| Formula | Space group | Case | Theory | Remark | Top optical phonon [cm⁻¹] |
|---|---|---|---|---|---|
| ordered PbSe0.5Te0.5 | R-3m | -0.5% biaxial strain in the (0001) plane | PET-OMat-S (machine-learned potential) | without LO-TO splitting | 121 |